Simulation summary

Compound & Space group & Case & expt. & Method & Result \\
\hline
Mn$_3$B$_4$ & Immm & transition: Curie & Curie-Weiss temperature = -543 K (orthorhombic) & r2SCAN linear response & Curie temperature T$_C$ in the mean-field approximation (linear-response method) 1263 K; θ$_{CW}$ (linear response) 1253 K; energy width of the spin-wave dispersion from a linear-response (LR) calculation 542 meV; spin-wave stiffness D from linear response 248 meV Å² \\
TiVOsAl & F-43m & transition: Curie & - & r2SCAN linear response & Curie temperature T$_C$ in the mean-field approximation (linear-response method) 632 K; θ$_{CW}$ (linear response) 632 K; energy width of the spin-wave dispersion from a linear-response (LR) calculation 172 meV \\
CoNi$_3$ & Pmma & transition: Curie & - & r2SCAN linear response & Curie temperature T$_C$ in the mean-field approximation (linear-response method) 1751 K; θ$_{CW}$ (linear response) 1751 K; energy width of the spin-wave dispersion from a linear-response (LR) calculation 348 meV \\
Ac$_4$NiMn$_3$O$_{12}$ & R-3 & transition: Curie & - & r2SCAN linear response & Curie temperature T$_C$ in the mean-field approximation (linear-response method) 584 K \\